Simulation summary

F in a subsurface interstitial site below the Si-terminated (021) surface of C49-TiSi$_2$, axes a < c < b, 1.2 F atoms/nm², most stable site 2.37 to 4.73 Å deep; BEEF-vdW on rescaled rev-vdW-DF2 geometries (remark: the same calculation in rev-vdW-DF2 missed its lab check on pure metals; the real surface would probably be partly covered by its own adatoms; metastable, as a structure with a displaced host atom lies lower); ΔE$_{abs}$ = E(host + F) + ½ E(H$_2$, gas) − E(host) − E(HF, gas): 2.97 eV; energy referenced to fluorine adsorbed on the surface: 4.21 eV
reaction H2* → 2 H* on Al-terminated RuAl(100) precovered with 3.7 N(CH3)2 per nm², surface cell area 1.07 nm²; harmonic transition-state theory on rev-vdW-DF2 (remark: this method missed its lab check on clean surfaces' barriers; the layer rearranges into a lower form than its reference; the layer has a lower arrangement that the search missed; counts from the reactant's rearranged layer); log10(k$_f$/s⁻¹) at 200 °C: 0.5; log10(k$_f$/s⁻¹) at 300 °C: 2.0; log10(k$_f$/s⁻¹) at 400 °C: 3.1
wurtzite Al$_{0.75}$Sc$_{0.25}$N in which Ti replaces 8.33% of the cations and C replaces 8.33% of the anions, 0 GPa, one Al$_{32}$Sc$_{12}$Ti$_4$C$_4$N$_{44}$ quasirandom supercell, spatially uniform +P to −P switching through P6_3/mmc; r2SCAN+rVV10; volume per cation site at the transition state: 21.85 Å3; c/a ratio at the transition state: 1.290; calculated bandgap (at the transition state): 1.4 eV
4H-SiC [P6$_3$mc], Si-site Be paired with Si-site Ti, 4H polytype, charge 0, spin 1, on the hexagonal site of Si and the quasi-cubic site of Si, about Cs symmetry, nucleus: C with 3 Si at 1.86 to 1.87 Å and 1 Be at 2.05 Å, with the most spin, mean of 2 alike; DD-PBE0 on HSE06 geometries; carbon-13 contact hyperfine coupling: 24.7 MHz; ¹³C anisotropic hyperfine parameter b (A∥ = a + 2b): 18.3 MHz; net unpaired spin inside the atomic Voronoi polyhedron: 0.405 electrons
monoclinic HfO$_2$, Hf-site La paired with Hf-site Nb, charge -1, spin 1/2, about C1 symmetry, nucleus: O with 3 Hf at 2.07 to 2.32 Å, 1 Nb at 2.27 Å and 1 O at 2.37 Å, 2.27 Å from the atom with the most spin; DD-PBE0 on HSE06 geometries (remark: the sign means little, as η is near 1); ¹⁷O quadrupole coupling constant: 1.32 MHz
stepped Si(001)-(2×1) with rebonded SB steps, H-terminated except at the reaction site, reaction SiH3CH3(g) → SiH3* + CH3* (dissociative adsorption) at the two atoms of the upper terrace's last dimer (bare Si and bare Si), 4.73 nm² surface cell; HSE06-D3(BJ)//r2SCAN+rVV10 with a CCSD(T) cluster correction (remark: r2SCAN+rVV10 missed its lab check on barriers; a bare dimer is flat rather than buckled in some state); activation energy from the adsorbed state: 1.43 eV; transition-state energy relative to the separated reactants: 1.20 eV; reverse barrier: 3.43 eV; energetic span of the reaction path (largest rise from any state to a later one): 1.43 eV
near-interfacial V_O defect with one N atom added, a-HfO$_2$ on a-SiO$_2$, 5.5 Å deep in a-HfO$_2$, measured from interface 1; HISS (remark: one site in one model; a metastable level in HSE06; the defect moves or rebonds away from this site; includes a wider rearrangement of the stack; an unsure charge correction; the same calculation in HSE06 missed its lab check); defect level (+4/+3) above E$_V$ of a-HfO$_2$: 3.04 eV; defect level (+3/+2) above E$_V$ of a-HfO$_2$: 2.60 eV
diffusion of subsurface F toward the Al-terminated θ-CuAl$_2$(001) surface, F coverage 1.4 nm⁻², lowest-energy subsurface site (depth ≤ 2.15 Å) → lowest-energy adsorption site; BEEF-vdW + harmonic transition-state theory on rescaled rev-vdW-DF2 geometries and vibrations (remark: not checked against measurements); log₁₀[k(200 °C)/s⁻¹]: 6.5; log₁₀[k(300 °C)/s⁻¹]: 7.7; log₁₀[k(400 °C)/s⁻¹]: 8.5
amorphous InZnO_x (In/Zn = 2/1), O atom (bonded to 3 In and 1 Zn; 2.58 Å from the defect) at interstitial H (charge -1; as a hydroxyl; nearest metals Zn at 2.1 Å, Zn at 2.4 Å, In at 2.7 Å, In at 2.8 Å and In at 2.9 Å); HSE06 on r2SCAN geometries (remark: such values missed their lab check; a learned potential made the glass; it may ionize in a larger cell; metals trap two of the electrons, and in HSE06 such forms are almost never as stable as charge +1); ¹⁷O quadrupole coupling constant (C_Q): 1.32 MHz
wurtzite AlN [P63mc], Ga on Al's site next to Y on Al's site, charge +1, spin 1/2, about C1 symmetry, nucleus: Al with 4 N at 1.85 to 1.95 Å, 1.95 Å from the atom with the most spin; r2SCAN on HSE06 geometries; aluminum-27 nuclear quadrupole coupling eQV_zz/h: 10.2 MHz; net unpaired spin inside the atomic Voronoi polyhedron: -0.003 electrons
cubic GaAs, Ga-on-As antisite paired with As-site O, charge 0, spin 1/2, about C1 symmetry, nucleus: As with 4 Ga at 2.46 to 2.52 Å, 3.77 Å from the atom with the most spin; DD-PBE0 on HSE06 geometries; C$_Q$(⁷⁵As): 31.0 MHz; net unpaired spin inside the atomic Voronoi polyhedron: 0.075 electrons
amorphous indium gallium zinc oxide with an atomic ratio of In:Ga:Zn = 2:1:3, In atom (with a share of the trapped electrons; neighbours O at 2.08, 2.30, 2.30, 2.37 and 2.51 Å; nearest metal In at 2.72 Å; 4.16 Å from the defect) at interstitial H (charge -1; as a hydroxyl; nearest metals Ga at 2.3 Å, Zn at 2.6 Å, Ga at 2.6 Å, In at 2.8 Å and In at 2.8 Å); r2SCAN ΔSCF (remark: not checked against measurements; a learned potential made the glass; metals trap two of the electrons, and in HSE06 such forms are almost never as stable as charge +1; includes a lasting rearrangement of the glass; without the cell's charged background, about 0.2 eV higher per unit of positive charge); XPS chemical shift ΔE$_b$ of the In 3d level relative to its mean in the defect-free film: -0.30 eV
elementary step *H$_2$O → *OH + *H on Rh(211) in the presence of 1.7 adsorbed MeCp per nm², surface cell area 1.78 nm²; harmonic transition-state theory on r2SCAN+rVV10//rev-vdW-DF2 (remark: the same calculation in rev-vdW-DF2 missed its lab check on clean surfaces' barriers; the layer rearranges into a lower form than its reference; the layer has a lower arrangement that the search missed; counts from the reactant's rearranged layer; the slab's lower magnetic state isn't used); log10(k$_f$/s⁻¹) at 200 °C: 7.3; log10(k$_f$/s⁻¹) at 300 °C: 8.2; log10(k$_f$/s⁻¹) at 400 °C: 8.9
isolated slab with 8 metal-atom layers built from bulk ferroelectric Pca21 Hf$_{0.5}$Zr$_{0.5}$O$_2$ in the (011) orientation, clean slab, biaxial strain of -3%, polar axis along c, alternating Hf/Zr layers; r2SCAN+rVV10 (remark: not checked against measurements; it may have no barrier to the lower form; only metastable); average Bader charge per cation in cation layer 1 from the P+ surface: 2.57 e; average Bader charge per cation in cation layer 2 from the P+ surface: 2.63 e; average Bader charge per cation in cation layer 3 from the P+ surface: 2.66 e; average Bader charge per cation in cation layer 4 from the P+ surface: 2.67 e; average Bader charge per cation in cation layer 5 from the P+ surface: 2.66 e; average Bader charge per cation in cation layer 6 from the P+ surface: 2.66 e
shorted thin-film capacitor of wurtzite-structured Zn$_{0.67}$Mg$_{0.33}$O(0001) with Ta-terminated TaC(111) as top and bottom electrodes, single-domain film of 8 cation layers, zigzag-chain ordering of the minority cation, NaCl-type TaC coherently strained to the film; RPBE on r2SCAN+rVV10 geometries (remark: the same calculation in r2SCAN+rVV10 missed its lab check; an interface reacted; a band edge is near the Fermi level in r2SCAN+rVV10, so carriers may spill into the film; includes any change in the interface's bonding); change in the interfacial barrier E$_C$ − E$_F$ on ferroelectric switching (P away from minus toward the electrode): 0.25 eV
surface reaction AlH(CH$_3$)$_2$_ad → Al(CH$_3$)$_2$_ad + H_ad on Al-terminated Al$_3$Ta(110) in the presence of 8.6 coadsorbed Cl per nm², surface cell area 1.4 nm²; optB88-vdW//rev-vdW-DF2 (remark: the same calculation in rev-vdW-DF2 missed its lab check on clean surfaces' barriers; the layer has a lower arrangement that the search missed; the surface itself rearranges; counts from the reactant's rearranged layer; may include a further rebuilding of the surface; the barrier may be too low, as DFT didn't follow the whole path; it binds differently on the clean surface); ΔΔE_TS (covered − clean, each vs. gas phase): 0.21 eV
ZnInGaO$_4$ [R3m], Zn-site As, ordered model, q = +1, n$_{def}$ = 1×10²⁰ cm⁻³, T = 300 K, BTE-RTA without phonon-carrier scattering; HSE06 (partly with r2SCAN force constants) + T-matrix and Boltzmann transport (remark: the same calculation in r2SCAN missed its lab check on dopants that give free carriers; the defect's scattering is probably a little low; the real, disordered material conducts heat much less well); phonon mean free path at 50% cumulative thermal conductivity: 200 nm
amorphous In-Ga oxide (In:Ga = 2:1), In atom (bonded to 5 O; 2.89 Å from the defect) at interstitial H (charge -1; as a hydroxyl; nearest metals In at 2.8 Å, In at 2.9 Å, Ga at 2.9 Å, In at 3.0 Å and In at 3.1 Å); r2SCAN (remark: such values missed their lab check, which had only other elements; a learned potential made the glass; metals trap two of the electrons, and in HSE06 such forms are almost never as stable as charge +1; includes a lasting rearrangement of the glass); indium-115 quadrupolar coupling C_Q: -206 MHz; asymmetry η$_Q$ of the quadrupole coupling tensor: 0.70
CdTe (F-43m) with Cl replacing 6.25% of the Te atoms (9.0×10²⁰ cm⁻³), neutral dopants in a periodic supercell, lattice constants fixed at the undoped r2SCAN+rVV10 values, without SOC; r2SCAN (remark: not checked against measurements; the mass is rough, as the band is strongly mixed); band velocity at E$_F$ normalised to the undoped value after correction for band folding by the dopant array: 0.96
Ruddlesden-Popper Sr5Ti4O13 with 2 La for Sr and 2 Al for Ti in 2 formula units, lowest arrangement found, stress-free, space group P-1, the ideal Ruddlesden-Popper cell's axes a ≤ b; PBEsol on r2SCAN+rVV10 geometries (remark: not checked against measurements; its symmetry isn't settled); average BEC of Ti along a: 6.53 e; mean Born effective charge Z*$_{bb}$ of Ti: 6.53 e; mean titanium Born dynamical charge along c: 5.74 e; average BEC of Al along a: 3.78 e; mean Born effective charge Z*$_{bb}$ of Al: 3.78 e; mean aluminum Born dynamical charge along c: 3.68 e
aqueous cleavage of the In-O bond of In(OH)2(H2O)-OGa(OH)2(H2O) (a cluster model of an oxide of In, Ga, Zn or Sn, such as IGZO or ITO) by oxalic acid, 3 additional explicit H₂O, etchant at 1 mol L⁻¹, path starting with binding of the new group at the metal center; r2SCAN-D4/SMD//B3LYP-D4 (remark: this method missed its lab check; the metal has fewer neighbors than in many solids, so may react far more easily than its film; the metal may hold too few waters; ωB97M-V's barriers on metals are below measured ones; forms with a further bridge, which can be much lower, were left out); Gibbs free energy of activation ΔG‡ at 25 °C for the greatest climb from the reactants or any previously reached minimum: 53.0 kJ mol⁻¹; log10 of the Eyring rate constant per bond (s⁻¹) at 25 °C and 1 M etchant: 3.5
ordered AlSb$_{0.75}$As$_{0.25}$ [P$\bar{4}$3m], Al-site Ni, ordered alloy, elemental reference states for all atomic chemical potentials; HSE06 (remark: a hybrid suits this metal reservoir poorly; not checked against measurements); energy of defect formation with the Fermi level at the gap centre: 1.17 eV; equilibrium charge state for a mid-gap Fermi level: -1 e; ΔE$_f$(q = 0) with the Fermi energy at the VBM: 1.79 eV; ΔE$_f$(q = -1) with the Fermi energy at the VBM: 1.89 eV; ΔE$_f$(q = -2) with the Fermi energy at the VBM: 3.22 eV
β-Si3N4(0001) with 6.0 NH2 and 6.0 NH per nm², band of the N-H stretch of weakly hydrogen-bonded NH bonded to two Si (one mode per cell) at the reacting site before the step N-H* + Ru(EtCp)(dmpd) → N-Ru(EtCp)* + Hdmpd (dmpd = 2,4-dimethylpentadienyl), 1.5 nm² cell; r2SCAN+rVV10 (remark: not checked against measurements); IR intensity per cell with the field normal to the surface: 11 km/mol
alpha-cristobalite SiO$_2$ (101) surface carrying 4.9 × 10¹⁴ single silanols/cm², band of the O-H stretch of OH bonded to Hf and Ta (one mode per cell) at the reacting site after the step Ta-O-H* + HfCl4 → Ta-O-HfCl3* + HCl (earlier: TaCl5 binds at O-H and loses Cl as HCl, then H2O replaces the grafted group's Cl with OH, releasing HCl (four times)), cell area 1.6 nm²; PBEsol (remark: not checked against measurements; the product may have lower forms; rough, from few k-points); total in-plane IR intensity per cell (both components added): 79 km/mol
amorphous InZnO_x (In/Zn = 1/2), O atom (neighbours Zn at 1.97 Å (which has 4 O), Zn at 2.03 Å (4 O), In at 2.11 Å (5 O), In at 2.31 Å (6 O); 2.23 Å from the defect) at an O vacancy (charge +2; the missing O was bonded to 2 In and 2 Zn; nearest metals Zn at 1.7 Å, In at 2.2 Å, In at 2.3 Å, Zn at 2.9 Å and Zn at 3.2 Å), smeared by 1 eV, energy axis anchored to the peak position measured for ZnO; LAK with a full core hole on r2SCAN geometries (remark: such values missed their lab check; a learned potential made the glass); O K-edge absorption onset at a cross section of 0.25 Mb: 531.74 eV; center of mass of the O K-edge XAS spectrum between 528 and 548 eV: 538.25 eV; E$_{peak}$ (O K-edge XAS, peak 1 of 4): 534.0 eV; energy position of oxygen K-edge XANES peak 2 of 4: 537.8 eV; O K-edge absorption peak energy (3rd of 4 peaks): 543.0 eV; location of the 4th of 4 maxima in the O K-edge absorption cross-section: 546.2 eV
O-site N dopant in amorphous InGaZnO (In/Ga/Zn = 2/3/1); DD-PBE0 (remark: a learned potential made the glass; not checked against measurements, and a related check on crystals missed; a single hole may be bound too weakly); std. dev. of the charge-state transition level ε(+1/0) over sites: 0.60 eV; width (standard deviation) of the distribution over sites of VBM-referenced (+1/0) transition levels: 0.54 eV
gas-phase dissociation NbF5(NCMe)⁺ (rearranged) → NbF4(NCMe) + F⁺, NCMe: acetonitrile; ωB97M-V//ωB97X-D3(BJ) (remark: not checked against measurements); 0 K dissociation energy: 11.01 eV
Zr [P63/mmc], Ir migration by the vacancy mechanism, on Zr's site, paired with a vacancy of Zr; optB86b-vdW on r2SCAN geometries (remark: not checked against measurements); migration barrier within the (001) plane: 1.01 eV; E$_m$ (3D), upper bound: 1.08 eV; highest transition-state energy among the impurity hops, referenced to the ground-state impurity–vacancy complex: 1.01 eV; E$_b$(solute–vacancy), with E$_b$ > 0 for attraction: 0.29 eV
amorphous In-Ga-Zn oxide (In:Ga:Zn = 1:3:6), Ga atom (bonded to 4 O; 2.43 Å from the defect) at interstitial H (charge -1; as a hydroxyl; nearest metals Zn at 2.4 Å, Ga at 2.4 Å, Ga at 2.6 Å, Ga at 2.8 Å and Zn at 3.1 Å); LAK on r2SCAN geometries (remark: such values missed their lab check; a learned potential made the glass; metals trap two of the electrons, and in HSE06 such forms are almost never as stable as charge +1); NQCC C_Q for Ga-71: -25.8 MHz
bare Ru(0001), band of the N-C stretch of CH3 bonded to N (one mode per cell) at the reacting site after the step NMe2* → NMe* + CH3* (earlier: NMe2 is adsorbed alone), 1.0 nm² cell; r2SCAN+rVV10 (remark: the product may have lower forms); ⟨d⟩ of the stretching bonds: 1.456 Å; bond-projected interatomic force constant in Cartesian coordinates: 18.6 eV/Å²
a free-standing (10-10) film of 6 cation layers cut from wurtzite (P63mc) ZnO, 2×1 cell, bare, doped with 1 Ca for Zn per 34 Å² cell, dopants in the middle layers; one-shot HSE06 on r2SCAN+rVV10 orbitals and geometries (remark: not checked against measurements); solution energy (taking up rock-salt CaO and giving off wurtzite ZnO): 0.512 eV per Ca
α-Al$_2$O$_3$, Al-site C paired with Al-site Mg, charge +1, spin 1/2, about C1 symmetry, nucleus: O with 2 Al at 1.82 to 1.91 Å and 1 Mg at 1.96 Å, with the most spin; DD-PBE0 on HSE06 geometries; isotropic part of the ¹⁷O hyperfine tensor: -53.3 MHz; axial component of the ¹⁷O hyperfine tensor, (A∥ − A$_{iso}$)/2: -130 MHz; ¹⁷O quadrupole coupling constant: -14.8 MHz; net unpaired spin inside the atomic Voronoi polyhedron: 0.847 electrons